Simulation summary

compound; theory; result
Ru Σ7(21-30) grain boundary with two B atoms; GGA-PBE; "γ_GB -0.198 J m⁻²; strengthening/embrittling energy (positive if embrittling) -0.201 eV per solute; segregation energy of the least favorably bound solute -1.82 eV; GB expansion 0.435 Å"
Σ5(310) symmetric tilt grain boundary of Ag with segregated O and Sc; GGA-PBE; "γ_GB -1.75 J m⁻²; W_sep 1.03 J m⁻²; segregation energy of the least favorably bound solute -3.10 eV; GB expansion 1.54 Å"